Calculated properties

r²SCAN+D3(BJ) run on N2H8AtCl [F-43m] (remark: without LO-TO splitting) finished: highest-frequency Γ mode without LO–TO splitting = 3280 cm⁻¹
MACE-MPA-0 (machine-learned potential) run on AgPt5 [Cmmm], lattice fixed to that of Pt5Cu (remark: without LO-TO splitting) finished: highest-frequency Γ mode without LO–TO splitting = 205 cm⁻¹
PET-OMat-S (machine-learned potential) run on TaTi3N2 [Imm2] (remark: without LO-TO splitting) finished: highest-frequency Γ mode without LO–TO splitting = 621 cm⁻¹
r²SCAN run on AlGa3P2N2 [Amm2] (remark: without LO-TO splitting) finished: highest-frequency Γ mode without LO–TO splitting = 558 cm⁻¹
r²SCAN run on SnLa2SrO6 [R-3], -4.5% strain applied along the [11-20] axis (remark: without LO-TO splitting) finished: highest-frequency Γ mode without LO–TO splitting = 646 cm⁻¹
HSE06 run on CaMg2Pt3 [P4/mmm], on the lattice of CaMg2Au3 (remark: without LO-TO splitting) finished: highest-frequency Γ mode without LO–TO splitting = 248 cm⁻¹
PBEsol run on InAg4La [F-43m] (remark: without LO-TO splitting) finished: highest-frequency Γ mode without LO–TO splitting = 227 cm⁻¹
r²SCAN run on MgRhZn [Amm2], +1% biaxial strain in the (100) plane (remark: without LO-TO splitting) finished: highest-frequency Γ mode without LO–TO splitting = 332 cm⁻¹
PBEsol run on SnAgF3 [P1] (remark: without LO-TO splitting) finished: highest-frequency Γ mode without LO–TO splitting = 420 cm⁻¹
PET-MAD-S 1.6+D3(BJ) (machine-learned potential) run on AgAuBr2Cl2 [P-1], -4.5% biaxial strain in the (001) plane (remark: without LO-TO splitting) finished: highest-frequency Γ mode without LO–TO splitting = 338 cm⁻¹
HSE06 run on CoBaS2O8 [C2/m] (remark: without LO-TO splitting) finished: highest-frequency Γ mode without LO–TO splitting = 1253 cm⁻¹
PET-OMAD-S (machine-learned potential) run on Al2W5TiC4 [P3m1] (remark: without LO-TO splitting) finished: highest-frequency Γ mode without LO–TO splitting = 704 cm⁻¹
PET-OMat-S (machine-learned potential) run on ZnMg2Se2Te [I-4m2] (remark: without LO-TO splitting) finished: highest-frequency Γ mode without LO–TO splitting = 310 cm⁻¹
HSE06 run on AgPdSr2 [R3m] (remark: without LO-TO splitting) finished: highest-frequency Γ mode without LO–TO splitting = 170 cm⁻¹
LDA run on Heusler SnFe2Ti [Fm-3m] (remark: without LO-TO splitting) finished: highest-frequency Γ mode without LO–TO splitting = 275 cm⁻¹
HSE06 run on Nb4Ta3Mo2 [P-3m1] (remark: without LO-TO splitting) finished: highest-frequency Γ mode without LO–TO splitting = 218 cm⁻¹
PBEsol run on Cd2PbS3 [Imm2], +3% strain applied along the [001] axis (remark: without LO-TO splitting) finished: highest-frequency Γ mode without LO–TO splitting = 284 cm⁻¹
PBEsol run on PtLu [Cmcm], lattice fixed to that of YPt (remark: without LO-TO splitting) finished: highest-frequency Γ mode without LO–TO splitting = 120 cm⁻¹
EAM (force field) run on L12 AgPt3 [Pm-3m], -0.8% strain applied along the [001] axis (remark: without LO-TO splitting) finished: highest-frequency Γ mode without LO–TO splitting = 189 cm⁻¹
PET-MAD-S 1.6 (machine-learned potential) run on MgCdZn2 [I4/mmm], on the lattice of MgAuZn2 (remark: without LO-TO splitting) finished: highest-frequency Γ mode without LO–TO splitting = 280 cm⁻¹
WC run on L21 AlPd2Zr (remark: without LO-TO splitting) finished: highest-frequency Γ mode without LO–TO splitting = 241 cm⁻¹
r²SCAN run on GaGeSb [R-3m] (remark: without LO-TO splitting) finished: highest-frequency Γ mode without LO–TO splitting = 254 cm⁻¹
PBEsol run on K3AgO2 [Ibam] (remark: without LO-TO splitting) finished: highest-frequency Γ mode without LO–TO splitting = 439 cm⁻¹
MACE-MPA-0 (machine-learned potential) run on Cu3As [P6_322] (remark: without LO-TO splitting) finished: highest-frequency Γ mode without LO–TO splitting = 223 cm⁻¹